Calculated properties

bare GaN(10-10) surface, C atom (bonded to H, N and C; one of 2 alike) of intact adsorbed pyridine, adsorption density 1.01 nm⁻² / PBEsol ΔSCF on r2SCAN+rVV10 geometries (remark: not checked against measurements; less sure, as electrons probably drifted into a level that the hole pulls down) / shift in C 1s binding energy from C bonded to H, N and C in gaseous pyridine 0.00 eV
pristine anatase TiO<sub>2</sub>(101), C atom (bonded to H and 2 C; one of 2 alike) of intact adsorbed thiophene, adsorption density 0.86 nm⁻² / PBEsol ΔSCF on r2SCAN+rVV10 geometries (remark: not checked against measurements) / core-level C 1s binding-energy shift (relative to C bonded to H and 2 C in gaseous thiophene) -0.49 eV
bare β-Si3N4(0001), C atom (bonded to H, O and 2 C; one of 4 alike) of intact adsorbed Ti(OiPr)4, coverage 0.67 per nm² / HSE06 ΔSCF on r2SCAN+rVV10 geometries (remark: not checked against measurements; the surface is metastable, as it has a lower form) / core-level C 1s binding-energy shift (relative to C bonded to H, O and 2 C in gaseous Ti(OiPr)4) 0.65 eV
Si(100)-p(2×2) (clean, buckled dimers), C atom (bonded to N and 3 C) of intact adsorbed Ta(NtBu)(NEt2)3, adsorption density 0.42 nm⁻² / HSE06 ΔSCF on r2SCAN+rVV10 geometries (remark: not checked against measurements; at best metastable, as a reacted form is lower) / core-level C 1s binding-energy shift (relative to C bonded to N and 3 C in gaseous Ta(NtBu)(NEt2)3) 0.45 eV
h-boron nitride, (B<sub>N</sub> + C<sub>N</sub>) complex, at the measured lattice, charge +1, atom: C with 4 B at 1.47 to 1.71 Å, part of the defect / HSE06 ΔSCF on r2SCAN geometries (remark: such values missed their lab check) / C 1s core-level shift with respect to C_N in the -1 charge state 5.93 eV
clean Pt(111), C atom (in C6H18N3Si; bonded to 3 H and N; C-N 1.48 Å; one of 5 alike) of reacted SiH(NMe2)3 (split into C6H18N3Si (on Pt) and H (on Pt)), adsorption density 0.94 nm⁻² / RPBE ΔSCF on r2SCAN+rVV10 geometries (remark: not checked against measurements; other products may be lower) / C 1s CLS (ref.: C bonded to 3 H and N in SiH(NMe2)3 gas, WF of adsorbate-free surface added) -0.15 eV
hydroxylated hexagonal La<sub>2</sub>O<sub>3</sub>(0001) (10.0 OH/nm²), C atom (bonded to H and 2 C, and to La of the surface) of intact adsorbed acetylacetone (enol), adsorption density 0.83 nm⁻² / HSE06 ΔSCF on r2SCAN+rVV10 geometries (remark: not checked against measurements; one of several forms of this termination; the surface is metastable, as it has a lower form; at best metastable, as a reacted form is lower; a bond of the surface opens; a little less sure, as it converged slowly) / C 1s binding energy shift relative to C bonded to H and 2 C in gas-phase acetylacetone -2.78 eV
hydroxylated monoclinic HfO<sub>2</sub>(-111) surface (2.3 terminal OH/nm², 2.3 bridging OH/nm²), C atom (in C4H12NSi; bonded to 2 H, N and C; one of 2 alike) of the adsorbed product of the step O-H* + SiH2(NEt2)2 → O-SiH2(NEt2)* + HNEt2, adsorption density 0.76 nm⁻² / r2SCAN ΔSCF on r2SCAN+rVV10 geometries (remark: not checked against measurements; the product may have lower forms) / core-level C 1s binding-energy shift relative to C bonded to 2 H, N and C in gaseous SiH2(NEt2)2 -0.74 eV / initial-state part of the C 1s shift (relative to C bonded to 2 H, N and C in gaseous SiH2(NEt2)2) 0.46 eV / final-state (screening) part of the C 1s shift (relative to C bonded to 2 H, N and C in gaseous SiH2(NEt2)2) -1.20 eV
amorphous InGaZnO<sub>4</sub> surface at a coverage of 6.9 OH per nm², C atom (in C11H24N3Zr; bonded to H, 2 C and Zr; one of 5 alike) of reacted ZrCp(NMe2)3 (turned into C11H24N3Zr (with H from the slab, on Ga and O)), adsorption density 0.86 nm⁻² / r2SCAN ΔSCF on r2SCAN+rVV10 geometries (remark: not checked against measurements; one small patch, and a learned potential made the glass; the surface is metastable, as it has a lower form; other products may be lower) / C 1s CLS vs. gaseous ZrCp(NMe2)3 (C bonded to H, 2 C and Zr) -0.03 eV
α-cristobalite SiO<sub>2</sub>(101) slab with single (Q3) silanols at a coverage of 4.9 nm⁻², C atom (in C2H6Ga; bonded to 3 H and C) of the adsorbed product of the step O-GaEt2* → O-GaHEt* + CH2=CH2 (earlier: GaEt3 binds at O-H and loses Et as C2H6), adsorption density 0.61 nm⁻² / r2SCAN ΔSCF on r2SCAN+rVV10 geometries (remark: not checked against measurements; the product may have lower forms) / C 1s binding energy shift relative to C bonded to 3 H and C in gas-phase GaEt3 -0.41 eV / initial-state part of the C 1s shift (relative to C bonded to 3 H and C in gaseous GaEt3) 0.21 eV / final-state C 1s core-level shift contribution relative to the C bonded to 3 H and C in free GaEt3 molecules -0.62 eV
clean (001) face of TiSi<sub>2</sub> in the C54 structure, C atom (in C4H10N; bonded to 2 H, N and C; one of 2 alike) of reacted Ta(NtBu)(NEt2)3 (split into C12H29N3Ta (on Si and Ti) and C4H10N (on Si and Ti)), adsorption density 0.64 nm⁻² / PBEsol ΔSCF on r2SCAN+rVV10 geometries (remark: not checked against measurements; the thin slab distorts; the surface is metastable, as it has a lower form; other products may be lower) / core-level C 1s binding-energy shift (relative to C bonded to 2 H, N and C in gaseous Ta(NtBu)(NEt2)3, a mean over 6 such atoms, after adding the adsorbate-free surface's work function) -1.28 eV
clean (-111) face of ZrO<sub>2</sub> in the monoclinic phase, C atom (bonded to 3 F and C) of intact adsorbed CF3COOH, adsorption density 0.75 nm⁻² / HSE06 ΔSCF on r2SCAN+rVV10 geometries (remark: not checked against measurements; at best metastable, as a reacted form is lower; a bond of the surface opens) / C 1s core-level shift (CLS) from the line of C with bonds to 3 F and to C in gas-phase CF<sub>3</sub>COOH -2.24 eV
hydroxylated wurtzite ZnO(0001), with 5.6 bridging OH per nm², C atom (bonded to 3 H and N; one of 4 alike) of intact adsorbed SiMe2(NMe2)2, coverage 0.92 per nm² / HSE06 ΔSCF on r2SCAN+rVV10 geometries (remark: not checked against measurements; the slab has an unscreened polarization field; a bond of the surface opens) / C 1s CLS (ref.: C bonded to 3 H and 1 N in BDMADMS gas) -2.06 eV
4H-SiC in P63mc, B on Si's site next to vanadium (V, which isn't a vacancy) on Si's site, 4H polytype, charge 0, on the Si site with 4 C at 1.89 to 1.90 Å and the Si site with 4 C at 1.88 to 1.89 Å, atom: C with 1 B at 1.82 Å, 1 V at 1.90 Å and 2 Si at 1.90 Å, 1.8 Å from the defect / r2SCAN ΔSCF (remark: such values missed their lab check) / C 1s core-level shift relative to the same site in the perfect crystal -0.16 eV / C 1s core-level binding energy shift relative to the average over C sites in the perfect crystal -0.19 eV / initial-state term of ΔE<sub>B</sub>(C 1s) (defective minus perfect crystal, same site) 0.23 eV / ΔE<sub>B</sub>(C 1s) due to final-state effects (vs. the same site in the pristine host) -0.39 eV
clean Ru(0001), C atom (in C6H14NSi; bonded to 3 H and C; one of 4 alike) of reacted SiH3(NiPr2) (split into C6H14NSi (on Ru) and 3 × H (on Ru)), adsorption density 0.99 nm⁻² / r2SCAN ΔSCF on r2SCAN+rVV10 geometries (remark: not checked against measurements; other products may be lower; the hole is probably overscreened in this small cell; a charge-transfer final state, so the main line may lie higher) / C 1s CLS (reference: C bonded to 3 H and C in SiH<sub>3</sub>(NiPr<sub>2</sub>) gas, adsorbate-free surface WF added) -0.67 eV
p(2×2) asymmetric-dimer phase of clean Si<sub>0.5</sub>Ge<sub>0.5</sub>(100), C atom (in C2H5Zn; bonded to 2 H, C and Zn) of reacted ZnEt2 (split into C2H5Zn (on Ge) and C2H5 (on Si)), adsorption density 0.82 nm⁻² / PBEsol ΔSCF on r2SCAN+rVV10 geometries (remark: not checked against measurements; one random arrangement of the alloy; other products may be lower) / C 1s XPS binding-energy shift relative to C bonded to 2 H, C and Zn in gas-phase DEZn -0.74 eV
a-Al<sub>2</sub>O<sub>3</sub> (7.2 F/nm²), C atom (bonded to H and 2 C) of intact adsorbed hexafluoroacetylacetone (enol), adsorption density 0.90 nm⁻² / r2SCAN ΔSCF on r2SCAN+rVV10 geometries (remark: not checked against measurements; one small patch, and a learned potential made the glass; the surface is metastable, as it has a lower form; less sure, as electrons probably drifted into a level that the hole pulls down) / C 1s XPS chemical shift with respect to gaseous hfacH (C bonded to H and 2 C) 0.12 eV / final-state (screening) part of the C 1s shift (relative to C bonded to H and 2 C in gaseous Hhfac) -0.88 eV
clean Mo(110), C atom (bonded to 3 H and N; one of 4 alike) of intact adsorbed Mo(NtBu)2(NMe2)2, adsorption density 0.65 nm⁻² / PBEsol ΔSCF on r2SCAN+rVV10 geometries (remark: not checked against measurements; at best metastable, as a reacted form is lower) / core-level C 1s binding-energy shift (relative to C bonded to 3 H and N in gaseous Mo(NtBu)2(NMe2)2, after adding the adsorbate-free surface's work function) -0.63 eV
bare TiN(100) surface, C atom (in C12H29N3Ta; bonded to 3 H and C; one of 7 alike) of the adsorbed product of the step Ta(NtBu)(NEt2)3 → Ta(NtBu)(NEt2)2* + NEt2*, adsorption density 0.86 nm⁻² / r2SCAN ΔSCF on r2SCAN+rVV10 geometries (remark: not checked against measurements; the product may have lower forms; the hole is probably overscreened in this small cell) / core-level C 1s binding-energy shift (relative to C bonded to 3 H and C in gaseous Ta(NtBu)(NEt2)3, C-C 1.53 Å, after adding the adsorbate-free surface's work function) -1.18 eV / final-state (screening) part of the C 1s shift (relative to C bonded to 3 H and C in gaseous Ta(NtBu)(NEt2)3, C-C 1.53 Å, after adding the adsorbate-free surface's work function) -1.90 eV
clean Cu(110), C atom (in C2H5; bonded to 3 H and C) of the adsorbed product of the step ZnEt2 → ZnEt* + Et*, adsorption density 0.93 nm⁻² / RPBE ΔSCF on r2SCAN+rVV10 geometries (remark: not checked against measurements; the product may have lower forms) / C 1s core-level shift vs. C bonded to 3 H and C in gaseous DEZ (adsorbate-free surface work function added) -1.84 eV
bare NiAl(110) surface, C atom (bonded to 3 H and C) of intact adsorbed EtNH2, adsorption density 1.08 nm⁻² / RPBE ΔSCF on r2SCAN+rVV10 geometries (remark: not checked against measurements; the hole is probably overscreened in this small cell; a charge-transfer final state, so the main line may lie higher) / core-level C 1s binding-energy shift (relative to C bonded to 3 H and C in gaseous EtNH2, after adding the adsorbate-free surface's work function) 0.18 eV
bare GaAs(110) surface, C atom (in C2H5; bonded to 3 H and C) of reacted GaEt3 (split into C4H10Ga (on As) and C2H5 (on Ga)), adsorption density 0.74 nm⁻² / PBEsol ΔSCF on r2SCAN+rVV10 geometries (remark: not checked against measurements; other products may be lower) / C 1s binding energy shift relative to C bonded to 3 H and C in gas-phase GaEt3 -1.06 eV
clean Pd(111), C atom (in C2H5; bonded to 3 H and C; one of 2 alike) of reacted AlEt3 (split into C2H5Al (on Pd) and 2 × C2H5 (on Pd)), adsorption density 0.95 nm⁻² / PBEsol ΔSCF on r2SCAN+rVV10 geometries (remark: not checked against measurements; other products may be lower) / core-level C 1s binding-energy shift (relative to C bonded to 3 H and C in gaseous AlEt3, after adding the adsorbate-free surface's work function) -1.10 eV
OH-covered β-Ga<sub>2</sub>O<sub>3</sub>(010) (terminal hydroxyl density 5.8 nm⁻², bridging hydroxyl density 5.8 nm⁻²), C atom (in C4H10Ga; bonded to 2 H, C and Ga; C-C 1.54 Å, C-Ga 1.97 Å) of the adsorbed product of the step O-H* + GaEt3 → O-GaEt2* + C2H6, adsorption density 0.73 nm⁻² / r2SCAN ΔSCF on r2SCAN+rVV10 geometries (remark: not checked against measurements; the product may have lower forms) / C 1s BE shift from C bonded to 2 H, C and Ga in gaseous GaEt3 -1.01 eV / C 1s CLS initial-state part vs C with 2 H, C and Ga neighbours in gaseous TEGa 0.10 eV / final-state (screening) part of the C 1s shift (relative to C bonded to 2 H, C and Ga in gaseous GaEt3) -1.11 eV
SiO2 on the polar faces of 4H-SiC, C atom (bonded to 3 Si at 1.77 to 1.78 Å; 2.1 Å from the defect's centre; 5.7 Å into the 4H-SiC from the interface at the C face (000-1) of 4H-SiC) (the lower in binding energy of 2 such) at a Si vacancy (charge -3; spin moment 1 μB; 6.4 Å into the 4H-SiC from the interface at the C face (000-1) of 4H-SiC) in a stack / r2SCAN ΔSCF on HSE06 geometries (remark: atoms' shifts narrowly missed their lab check; one small model of the interface; the mean of any spin-split line) / C 1s BE shift (reference: mean peak position inside defect-free 4H-SiC) -3.08 eV
gaseous butanethiol (BuSH), C atom (bonded to 2 H, C and S), free gas-phase molecule / CCSD(T) with a fixed core hole on r2SCAN+rVV10 geometries / XPS chemical shift of C 1s vs. C bonded to 4 H in CH<sub>4</sub>(g) 0.37 eV
amorphous Ta<sub>2</sub>O<sub>5</sub> surface at a coverage of 4.7 OH per nm², C atom (in C2H3O2; bonded to 2 O and C) of reacted acetic acid (split into C2H3O2 (on Ta) and H (on O)), adsorption density 0.79 nm⁻² / r2SCAN ΔSCF on r2SCAN+rVV10 geometries (remark: not checked against measurements; one small patch, and a learned potential made the glass; the surface is metastable, as it has a lower form; other products may be lower) / C 1s core-level shift (CLS) from the line of C with bonds to 2 O and to C in gas-phase AcOH -2.01 eV / initial-state C 1s binding energy shift with respect to C bound to 2 O and another C in gaseous AcOH -0.25 eV / final-state contribution to the C 1s core-level shift relative to C bonded to 2 O and C in gas-phase AcOH -1.76 eV
bare CoSi2(111), ending in a Si-Co-Si trilayer, C atom (in a molecule with no bond to the surface; bonded to 3 H and C; one of 3 alike) of intact adsorbed GaEt3, coverage 0.91 per nm² / PBEsol ΔSCF on r2SCAN+rVV10 geometries (remark: not checked against measurements; at best metastable, as a reacted form is lower) / ΔBE (C 1s, adsorbate-free surface WF added) vs. C bonded to 3 H and C in TEGa gas -1.62 eV
Ge(100)-p(2×2) (clean, buckled dimers), C atom (in CH3Al; bonded to 3 H and Al) of the adsorbed product of the step AlMe2* → AlMe* + Me* (earlier: AlMe3 monomer dissociates at its bond to Me), adsorption density 0.78 nm⁻² / r2SCAN ΔSCF on r2SCAN+rVV10 geometries (remark: not checked against measurements; the product may have lower forms) / C 1s core-level shift (CLS) referenced to C coordinated by 3 H and Al in the free AlMe3 molecule -1.22 eV / initial-state C 1s binding-energy shift vs. C bound to 3 H and Al in gas-phase trimethylaluminum 0.94 eV / final-state part of the C 1s binding-energy shift vs. C bonded to 3 H and Al in gas-phase TMA -2.16 eV